| Crystal | Theory | Remark | E_bind (neutral pair from neutral constituents, positive = bound) [eV] |
|---|---|---|---|
| Hf on Mo's site beside O on S's site in free-standing monolayer 2H-MoS₂ | HSE06 | not checked against measurements | 0.58 |